Computed values

Crystal & Case & Theory & Remark & Segregation energy from the same sort of site in bulk RuAl (negative if bound) (most stable site) [eV] \\
\hline
W-substituted Σ5 (310)[001] STGB (Al site) of CsCl-type RuAl & GB solute coverage = 1.18 atoms nm⁻² & r²SCAN & not checked against measurements; the solute's site lies off the boundary plane & 0.47 \\